First-principles data

Task: estimate the r²SCAN result for Au4SnSiBi4 (Pm).
Answer: DOS within ~0.2 eV of EF 0.359 states/eV per atom

Q: What does LDA give for L12 TiCo3 (Pm-3m) (+1.2% biaxial strain in the (110) plane)?
A: The DOS within ~0.2 eV of EF is 1.489 states/eV per atom, the Fermi-surface average of vF is 2.136 10⁵ m/s, the spin polarization near the Fermi level is -38.60 % and the largest atomic spin magnetic moment is 0.893 Bohr magnetons.